{"formula": "clean Si(001)-(2×1) apart from the reaction site", "case": "reaction Si2H5* → SiH2* + SiH3* (decomposition of an adsorbed fragment; the group's SiH3 moves to a surface Si atom that is three or more bonds from its site, and its Si atom bonds to a surface Si atom that is bonded to its site) at neighbouring atoms of two dimers in one row (Si-Si2H5 and Si-H), surface cell area 2.36 nm²", "xc": "rev-vdW-DF2//r2SCAN+rVV10", "remark": "r2SCAN+rVV10 missed its lab check on barriers; a bare dimer is flat rather than buckled in some state; a spin crossing wasn't calculated; an unconfirmed saddle", "activation barrier [eV]": 0.91, "reverse activation energy [eV]": 1.54}
{"formula": "ZrO2:Ce (Pca2₁, Ce on 3.12% of cation sites)", "case": "unstressed, one Zr31CeO64 SQS, uniform polarization inversion, SA-type oxygen displacement across the cation planes, Pbcm structure on the path", "xc": "r2SCAN+rVV10", "volume per cation at the transition state [Å^3]": 33.26, "calculated E_gap (at the transition state) [eV]": 2.50}
{"formula": "C", "sg": "Fd-3m", "case": "O on C's site, charge +1, spin 1/2, about C3v symmetry, nucleus: O with 3 C at 1.53 Å, part of the defect, 2.11 Å from the atom with the most spin", "xc": "PBEsol on HSE06 geometries", "¹⁷O Fermi contact term [MHz]": -261, "anisotropic ¹⁷O hyperfine coupling constant b (A∥ = a + 2b) [MHz]": -9.92, "¹⁷O CQ [MHz]": 12.0, "spin density integrated over the atom's Voronoi cell [electrons]": 0.089}
{"formula": "near-interfacial V_O in an amorphous Al2O3/InGa3Zn2O8 bilayer, both layers amorphous", "case": "within a-Al2O3, 5.2 Å beyond interface 1, first shell of 4 Al", "xc": "hybrid DFT (HSE06)", "remark": "one site in one model; one charge is only metastable; a lower structure may be missing; this method missed its lab check", "thermodynamic charge-state transition energy (+2/+1) measured from the valence band top of amorphous InGa3Zn2O8 [eV]": 3.66, "E_CBM(a-InGa3Zn2O8) − ε(+2/+1) [eV]": -0.80, "thermodynamic charge-state transition energy (+2/+1) measured from the valence band top of amorphous Al2O3 [eV]": 3.31, "E_CBM(a-Al2O3) − ε(+2/+1) [eV]": 2.13, "thermodynamic charge-state transition energy (+2/0) measured from the valence band top of amorphous InGa3Zn2O8 [eV]": 3.64, "E_CBM(a-InGa3Zn2O8) − ε(+2/0) [eV]": -0.78}
{"formula": "initially uncovered monoclinic-phase ZrO2 (-111) facet following adsorption of 1.5 HCl per square nanometre", "case": "reaction HCl(g) → HCl(surface, split or whole), surface unit cell of 1.33 nm²", "xc": "r2SCAN+rVV10", "remark": "not checked against measurements", "avg. reaction energy, zero to current coverage [eV]": -2.15, "coverage-averaged reaction energy, 0.8 nm⁻² → this coverage [eV]": -2.13}
{"formula": "orthorhombic K-Au-Sn compound KAu4Sn6", "sg": "Fddd, orthorhombic", "case": "r2SCAN-optimized geometry with lattice parameters a < b < c", "xc": "LAK + Boltzmann transport with a constant mean free path", "remark": "the same calculation in r2SCAN missed its lab check; so anisotropic that a polycrystal's value can lie far from the mean", "1/(e·abs(mean RH)) at 295 K [×10²² cm⁻³]": 0.687, "Hall mobility μH at 295 K per nanometer of mean free path [cm²/Vs]": 3.43}
{"formula": "gas-phase dissociation SiMe(CF3) → SiMe + CF3", "xc": "r2SCAN-D4//ωB97X-D3(BJ)", "remark": "not checked against measurements", "bond cleavage energy at 0 K [eV]": 2.88}
{"formula": "interstitial O in a non-crystalline In-Ga-Zn mixed oxide (In:Ga:Zn = 3:2:1 by moles of metal)", "case": "at a site where it rests at charge 0 as a peroxide ion, with O bonded to In at 2.15 Å, Zn at 2.17 Å, In at 2.55 Å, and O bonded to Ga at 1.88 Å, Zn at 2.19 Å", "xc": "HISS", "remark": "a learned potential made the glass; not checked against measurements, and a related check on crystals missed; one site in one model", "transition level ε(0/-2) measured down from the CBM [eV]": 1.23, "transition level ε(0/-2) measured from the VBM [eV]": 2.08}